When Ga2SbP in P-4m2 is calculated with PET-MAD-S 1.6 (machine-learned potential), the G_VRH is 37.57 GPa, the isotropic Young's modulus in the Voigt–Reuss–Hill (VRH) scheme is 93.46 GPa, the enthalpy of mixing ΔH_mix from the F-43m end members GaSb and GaP is 78.87 meV per atom, the Poisson's ratio (Voigt–Reuss–Hill average) is 0.244, the polycrystalline longitudinal sound velocity is 4.715 km/s and the aggregate shear-wave velocity V_S is 2.745 km/s.

When BiSbSeTe2(0 1 0) surface in Cm, monoclinic (8.5 Å thick film) is calculated with PBE+D3, the theoretical band gap is 0.47 eV.

When K4Na2MnCl8 in I4/mmm is calculated with PBE+rVV10L+U, the theoretical band gap is 3.75 eV.

We ran r²SCAN+D3(BJ) on C6MoSi2Ti3(1 0 0) surface in C2, monoclinic (4.8 Å thick film) and found that its DOS within ~0.2 eV of E_F is 0.268 states/eV per atom.

When CN2Zr3(10-10) surface in P-3m1, trigonal (11.3 Å thick film) is calculated with PET-OMAD-S (machine-learned potential), the surface energy per unit area is 3.03 J/m².

We ran LDA on ordered Mg0.5Cd0.25Zn0.25O in R-3m, rhombohedral and found that its theoretical largest energy gap near the Fermi level is 1.642 eV and its theoretical E_LUMO − E_HOMO is 1.642 eV.

When beta-NNb2(10-10) surface in P-31m, trigonal (9.1 Å thick film) is calculated with GGA-PBEsol, the work function is 3.85 eV.

We ran PET-MAD-S 1.6 (machine-learned potential) on Cd3HgTe6Zn2 in P1, triclinic and found that its aggregate shear-wave velocity V_S is 1.647 km/s and its Debye temperature (elastic) is 171.6 K.

When Li2O(1 1 0) surface in Fm-3m, cubic (13.1 Å thick film) is calculated with GGA-PBE, the average nearest-neighbour interatomic distance is 1.971 angstrom, the separation of the film's two opposite outermost atomic planes is 11.40 angstrom and the shortest nearest-neighbor distance is 1.927 angstrom.

When a neutral missing hafnium atom (site 1 of 2) in ordered Hf0.75Zr0.25O2 in Pmm2, orthorhombic (24-atom host supercell) is calculated with GGA-PBEsol (remark: doubtful), the total spin magnetic moment of the cell is 1.914 Bohr magnetons and the highest spin magnetic moment among all atomic sites is 0.420 Bohr magnetons.

We ran GGA-PBEsol on C substituting for N (site 2 of 4) in Ga5AlN4As2 in P3m1 (1 in 12) (remark: doubtful) and found that its energy of substitution is 0.84 eV.

We ran rVV10 on a sheet of TiS3 in P21/m (3 layers) and found that its IP is 5.54 eV.